Calculations on triclinic C$_{32}$H$_{28}$N$_{2}$S$_{4}$ [P-1] with r²SCAN+rVV10 yield an effective electron mass along a direction 4° from [010] of 4.7 m_e and an electron effective mass m* along a direction tilted 13° from the reciprocal axis a* of 27 m_e.
Calculations on orthorhombic ErSmS$_{2}$Br$_{2}$ [Pmm2] with r²SCAN+rVV10 yield a m$_{e}$* along a of 0.59 m_e, an electron mass parallel to the c-axis of 0.94 m_e and an effective electron mass in the b direction of 1.6 m_e.
With r²SCAN+rVV10, we obtain for hexagonal Rb3Bi [P63/mmc] an in-plane electron effective mass m*$_{ab}$ of 0.14 m_e and an electron mass parallel to the c-axis of 0.085 m_e.
With r2SCAN, we obtain for tetragonal In$_{2}$Ba$_{3}$O$_{4}$S$_{2}$ [I4/mmm] an in-plane electron effective mass m*$_{ab}$ of 0.26 m_e and an electron mass parallel to the c-axis of 0.27 m_e.
With r2SCAN, we obtain for AgBS2O8 [P4/ncc] an in-plane electron effective mass m*$_{ab}$ of 0.68 m_e and an electron mass parallel to the c-axis of 0.79 m_e.
With r²SCAN+rVV10, we obtain for Na2TlNbS4 [Fmm2] an electron mass parallel to the c-axis of 1.1 m_e, an effective electron mass in the b direction of 1.2 m_e and a m$_{e}$* along a of 2.7 m_e.
With r2SCAN, we obtain for K3Eu(BO3)2 [Pnnm] an effective electron mass in the b direction of 7.8 m_e, an electron mass parallel to the c-axis of 7.9 m_e and a m$_{e}$* along a of 13 m_e.
With r2SCAN, we obtain for tetragonal WZrCdO$_{6}$ [P4$_{2}$nm] an in-plane electron effective mass m*$_{ab}$ of 1.6 m_e and an electron mass parallel to the c-axis of 1.8 m_e.
With r²SCAN+rVV10, we obtain for C4H14N2O6S2Zn [C2/c] an effective mass of electrons at an angle of 15° to the normal of the ab plane of 2.5 m_e, an electron mass 15° off the a-axis of 6.0 m_e and an effective electron mass in the b direction of 6.5 m_e.
Calculations on monoclinic PuPbLiO$_{5}$ [C2/c] with r2SCAN yield an effective mass of electrons at an angle of 10° to the normal of the ab plane of 2.3 m_e and an electron mass 10° off the a-axis of 3.1 m_e.
With r²SCAN+rVV10, we obtain for triclinic C$_{10}$H$_{12}$Br$_{4}$CoN$_{2}$ [P-1] an electron mass 2° off the a-axis of 8.2 m_e.
Calculations on triclinic Ti$_{5}$Fe$_{7}$O$_{18}$ [P1] with r²SCAN+U yield an effective electron mass in the b direction of 20 m_e.
With r2SCAN, we obtain for monoclinic YO$_{2}$H an effective electron mass in the b direction of 0.43 m_e, an electron effective mass m* along a direction tilted 13° from the reciprocal axis a* of 0.53 m_e and an effective mass of electrons at an angle of 13° to the crystallographic c axis of 0.65 m_e.
With r²SCAN+U, we obtain for Sr2FeO3 [Immm] a m$_{e}$* along a of 0.29 m_e, an effective electron mass in the b direction of 0.87 m_e and an electron mass parallel to the c-axis of 4.4 m_e.
With r²SCAN+U, we obtain for monoclinic CrSr$_{2}$O$_{4}$ [P2$_{1}$/m] a m$_{e}$* along a of 2.2 m_e and an effective electron mass in the b direction of 46 m_e.
With r²SCAN+rVV10, we obtain for orthorhombic NbCuCs$_{2}$S$_{4}$ [Fddd] a m$_{e}$* along a of 1.3 m_e, an effective electron mass in the b direction of 4.0 m_e and an electron mass parallel to the c-axis of 5.4 m_e.
With r²SCAN+U, we obtain for hexagonal MnLiBO$_{3}$ [P-6] an in-plane electron effective mass m*$_{ab}$ of 0.65 m_e and an electron mass parallel to the c-axis of 0.38 m_e.
Calculations on tetragonal BaHI [P4/nmm] with r²SCAN+rVV10 yield an in-plane electron effective mass m*$_{ab}$ of 0.40 m_e and an electron mass parallel to the c-axis of 0.84 m_e.
Calculations on triclinic MnP$_{2}$O$_{7}$ [P-1] with r²SCAN+U yield an effective mass of electrons at an angle of 10° to the crystallographic c axis of 3.0 m_e, an electron mass 25° off the a-axis of 12 m_e and an effective mass of electrons (24° from the normal to the a–c plane) of 14 m_e.
Calculations on tetragonal C$_{16}$H$_{40}$Br$_{6}$Mg$_{4}$O$_{5}$ [I-4] with r²SCAN+rVV10 yield an in-plane electron effective mass m*$_{ab}$ of 0.81 m_e and an electron mass parallel to the c-axis of 1.2 m_e.
Calculations on monoclinic C$_{10}$H$_{12}$O$_{4}$ [P2$_{1}$] with r²SCAN+rVV10 yield an effective electron mass in the b direction of 15 m_e.
Calculations on C10H10Cl2O3 [P21] with r²SCAN+rVV10 yield an effective mass of electrons at an angle of 4° to the crystallographic c axis of 2.1 m_e, an effective electron mass in the b direction of 3.2 m_e and an electron effective mass m* along a direction tilted 4° from the reciprocal axis a* of 32 m_e.
With r²SCAN+U, we obtain for olivine NiLiPO$_{4}$ an effective electron mass in the b direction of 3.0 m_e and a m$_{e}$* along a of 23 m_e.
With r²SCAN+U, we obtain for CrO(PO4) [Cc] an effective mass of electrons at an angle of 5° to the crystallographic c axis of 34 m_e and an effective electron mass in the b direction of 48 m_e.
Calculations on monoclinic AuAgCl$_{2}$ [C2/m] with r²SCAN+rVV10 yield an effective mass of electrons at an angle of 16° to [10−1] of 0.34 m_e, an effective electron mass in the b direction of 0.94 m_e and an effective mass of electrons at an angle of 21° to [101] of 1.8 m_e.
With r2SCAN, we obtain for orthorhombic AlScN$_{2}$ [Pmc2$_{1}$] an electron mass parallel to the c-axis of 1.3 m_e, an effective electron mass in the b direction of 2.0 m_e and a m$_{e}$* along a of 3.0 m_e.
Calculations on orthorhombic CdRb$_{2}$Br$_{3}$Cl [Immm] with r²SCAN+rVV10 yield an effective electron mass in the b direction of 0.37 m_e, a m$_{e}$* along a of 0.41 m_e and an electron mass parallel to the c-axis of 0.77 m_e.
Calculations on triclinic Sn$_{4}$SrTe$_{6}$ [P1] with r²SCAN+rVV10 yield an effective mass of electrons at an angle of 14° to the normal of the ab plane of 0.14 m_e, an effective electron mass along a direction 24° from [010] of 1.6 m_e and an effective mass of electrons at an angle of 21° to [1−10] of 3.0 m_e.
With r²SCAN+rVV10, we obtain for monoclinic C$_{12}$H$_{8}$Cl$_{2}$N$_{2}$O$_{2}$Os [Pc] an effective electron mass in the b direction of 2.2 m_e and an electron mass 3° off the a-axis of 20 m_e.
Calculations on hexagonal perovskite Nb$_{4}$Ba$_{5}$O$_{15}$ with r2SCAN yield an in-plane electron effective mass m*$_{ab}$ of 1.1 m_e and an electron mass parallel to the c-axis of 15 m_e.
With r2SCAN, we obtain for monoclinic Ba$_{3}$In$_{2}$As$_{4}$O$_{16}$ [P2$_{1}$/c] an effective electron mass in the b direction of 0.41 m_e, an effective mass of electrons at an angle of 19° to the normal of the ab plane of 0.42 m_e and an electron mass 19° off the a-axis of 0.47 m_e.
Calculations on triclinic CdLiBO$_{3}$ [P-1] with r2SCAN yield an effective mass of electrons at an angle of 10° to [1−1−1] of 0.46 m_e, an electron mass 3° off the a-axis of 0.48 m_e and an effective mass of electrons at an angle of 5° to [01−1] of 0.54 m_e.